{"compound": "tetragonal TiNbMoAl", "space_group": "P4mm, #99", "method": "PBEsol", "mean density of states in a window of roughly ±0.4 eV centred on EF [states/eV per atom]": 0.570}
{"compound": "rhombohedral Sr₂Rh₃Sn", "space_group": "R3̄m, #166", "system": "neutral rhodium vacancy, 24-atom cell", "method": "PBEsol", "mean density of states in a window of roughly ±0.4 eV centred on EF [states/eV per atom]": 0.632}